Simulation summary

Within PBEsol, Hg2 Mg1 Pb2 S5 (space group No. 44) is found to have a minimum optical phonon frequency ω_min at the Γ point (imaginary modes negative) of -39.84 cm-1. Mg5PdSn (space group P4/mmm) was studied in SG4, where its average volume per atom equals 20.9 Å³/atom. Within PBEsol, Mg3 S2 Te4 Zn3 (space group No. 8) is found to have an electron effective mass of 0.16 m_0. Ge1 Ti2 (space group No. 129) was studied in r2SCAN, where its basal-plane resistivity due to electron-phonon scattering at 300 K equals 31.60 micro-ohm cm, its c-axis ρe-ph at 300 K equals 106.6 micro-ohm cm, its dimensionless electron–phonon coupling λel-ph equals 0.483 and its electron mean free path at 300 K equals 3.260 nm. Within HISS, AlB5P5As (space group Pm) (+2% uniaxial strain along [010], other dimensions held) is found to have a theoretical direct band gap of 1.175 eV, an elastic strain energy of 5.430 meV atom⁻¹ and a uniaxial stress σ (positive in tension) of 6.486 GPa. In1 Mg2 Sc1 (space group No. 123) was studied in RPA@r²SCAN, where its E_f equals -0.25 eV/atom. Within vdW-DF-cx, In2 Li1 P1 S2 (space group No. 119) is found to have a hole effective mass (harmonic mean over directions) of 0.371 m_0. Sc2InAlN4 (space group C2/m) (-2.4% uniaxial strain along [100]) was studied in HSE06, where its theoretical direct band gap equals 3.109 eV. orthorhombic ruthenium diboride (+0.5% (100) biaxial strain) was studied in PBEsol+DMFT, where its largest paramagnetic-state d-shell local moment at long times equals 0.058 μB, its max. d-shell μ_inst equals 1.505 μB and its quasiparticle mass renormalization equals 1.075. Zr2TaNbO8F2 (space group P2) was studied in HSE06, where its crystal density equals 5.580 g/cm3, its mean NN distance equals 1.936 angstrom, its a-axis length equals 6.199 angstrom, its b equals 4.123 angstrom, its length of lattice vector c equals 7.247 angstrom and its cell angle beta (conventional cell) equals 90.06 degrees. Within r2SCAN, Hg3Zn3S5Se (space group P3m1) (remark: doubtful: two programs disagree under PBEsol) is found to have an average volume per atom of 23.2 Å³/atom. Within r²SCAN+D3(BJ), hcp argon (space group No. 194) is found to have an average volume per atom of 37.1 Å³/atom.